{"compound": "InSbSe2", "space_group": "R-3m", "system": "P_Se defect, 1 in 14", "method": "r2SCAN+D4+SOC", "remark": "doubtful: it includes the strain energy of another functional's geometry", "ΔE_sub [eV]": 0.69}
{"compound": "SnGe3C", "space_group": "Cm", "method": "PBEsol", "E_form [eV per atom]": 0.47}
{"compound": "Ca2IrAgC", "space_group": "P4/mmm", "system": "Pb_Ag defect, 1 in 6", "method": "PBEsol", "ΔE_sub [eV]": -0.48}
{"compound": "Rb2ZnGe", "space_group": "Cmcm", "system": "V_Zn[0] defect, 32-atom cell, from the pure elements", "method": "vdW-DF3-opt2", "remark": "doubtful: it includes the strain energy of another functional's geometry", "defect formation enthalpy ΔHf [eV]": 1.51}
{"compound": "Ti8ZnSb2", "space_group": "C2/m", "system": "(001) slab, 6.4 Å film", "method": "PBEsol", "mean density of states in a window of roughly ±0.2 eV centred on EF [states/eV per atom]": 1.791}
{"compound": "Rh3Cu", "space_group": "P-6m2", "system": "(11-20) slab, 8.0 Å film", "method": "PET-MAD-S 1.6 (machine-learned potential)", "specific surface energy [J/m²]": 2.36}
{"compound": "Zr2NbTe6", "space_group": "C2/m", "system": "freestanding sheet, 2 layers", "method": "rVV10", "cleavage energy Ecl [J/m²]": 0.43}
{"compound": "TiIr3", "space_group": "P6_3/mmc", "system": "vanadium-on-Ti substitution, 1 in 6", "method": "r²SCAN", "mean density of states in a window of roughly ±0.4 eV centred on EF [states/eV per atom]": 0.733}
{"compound": "Pb7S5Se2", "space_group": "P-1", "system": "Pb_i[0] defect, 28-atom cell, from the pure elements", "method": "PET-OMat-S (machine-learned potential)", "defect formation enthalpy ΔHf [eV]": 2.44}
{"compound": "Mg2Pd3AuZn10", "space_group": "Cm", "method": "PET-MAD-S 1.6 (machine-learned potential)", "shear sound speed (polycrystalline) [km s⁻¹]": 1.926, "θD from the mean sound velocity [K]": 259.6}
{"compound": "ZrAgZn2", "space_group": "P4/mmm", "system": "Al_Zn defect, 1 in 16", "method": "r2SCAN+SOC", "mean density of states in a window of roughly ±0.4 eV centred on EF [states/eV per atom]": 0.510}
{"compound": "IrNi2", "space_group": "I4/mmm", "system": "Pt_Ir defect, 5.88% Pt", "method": "OFR2", "mean density of states in a window of roughly ±0.4 eV centred on EF [states/eV per atom]": 1.658}